## tetragonal ordered Hf₀.₂₅Ti₀.₇₅S₂ (space group P4̄m2)
PBE0 results
calculated band gap: 1.55 eV

## monoclinic ordered Hf₀.₂₅Ti₀.₇₅Si (space group P2₁/m), P21/m order with 30% unlike pairs
r2SCAN meta-GGA results
lattice constant a: 5.059 Å
lattice constant b: 3.667 Å
lattice constant c: 13.23 Å
density: 5.880 g/cm³
mean distance to the nearest neighbour: 2.501 Å
β of the conventional cell: 90.44 °